Calculations on the (0001) SnPd2Ti2 surface in R-3m, rhombohedral (4.7 Å thick film) with DFT-PBEsol yield an average DOS within approximately ±0.2 eV of the Fermi level of 0.974 states/eV per atom, a spin polarization ratio near the Fermi energy of 22.50 % and a largest local spin magnetic moment μ_spin of 0.458 Bohr magnetons.

With DFT (r2SCAN), we obtain for a H_i^× center in Y8GeAs3Te3 in R-3m, rhombohedral (30-atom supercell) a displacement d_max of the most displaced host atom of 0.143 Å.